Simulation summary

Calculations on a Mo atom (in F5Mo; bonded to 5 F, and to O of the surface) of reacted MoF6 (split into F5Mo (on O) and F (on Hf)) on aminated m-HfO$_{2}$(001) with 3.8 bridging NH$_{2}$/nm² and 3.8 bridging OH/nm² (surface coverage 0.95 nm⁻²) with PBEsol ΔSCF on r2SCAN+rVV10 geometries (remark: not checked against measurements; the surface is metastable, as it has a lower form; other products may be lower; less sure, as electrons probably drifted into a level that the hole pulls down; less sure for a transition metal in a compound) yield a shift in Mo 3d5/2 core ionisation energy relative to molybdenum attached to 6 F in MoF$_{6}$ gas of -5.06 eV.

With r2SCAN ΔSCF on r2SCAN+rVV10 geometries, we obtain for a Mo atom (bonded to 6 F, and to O of the surface) of intact adsorbed MoF6 on hydroxylated wurtzite ZnO(0001) surface with 5.6 OH per nm² in bridge sites (surface coverage 0.92 nm⁻²) (remark: not checked against measurements; the slab has an unscreened polarization field; partly dissociated, with a bond stretched by over 18%; a bond of the surface opens; less sure, as electrons probably drifted into a level that the hole pulls down; less sure for a transition metal in a compound) a shift in Mo 3d5/2 core ionisation energy relative to molybdenum attached to 6 F in MoF$_{6}$ gas of -6.82 eV and a final-state component ΔE$_{final}$ of the Mo 3d5/2 shift from Mo bonded to 6 F in MoF$_{6}$ gas of -2.29 eV.